First-principles data

## Mg3Pd2Cu (P4/mmm)
HSE06 hybrid DFT results
lowest optical phonon frequency at Γ (imaginary shown as negative): 87.79 cm⁻¹

## Ni3S (Cmcm), ε_biax = +3% in the (001) plane
PET-OMat-S (machine-learned potential) results
lowest optical phonon frequency at Γ (imaginary shown as negative): 81.46 cm⁻¹

## La2Ni3Ge (P-6m2), ε_biax = +1% in the (0001) plane
HSE06 hybrid DFT results
lowest optical phonon frequency at Γ (imaginary shown as negative): 70.60 cm⁻¹

## D019 WCo3 (P63/mmc)
r2SCAN meta-GGA results
lowest optical phonon frequency at Γ (imaginary shown as negative): 98.31 cm⁻¹